{"compound": "orthorhombic Al3Pd", "space_group": "Pnma", "system": "neutral palladium vacancy, 32-site supercell", "method": "r2SCAN", "DOS near E_F (about ±0.4 eV) [states/eV per atom]": 0.285}
{"compound": "tetragonal CuGa4Ir3Sr2", "space_group": "P-4m2", "method": "HSEsol", "DOS near E_F (about ±0.4 eV) [states/eV per atom]": 0.369}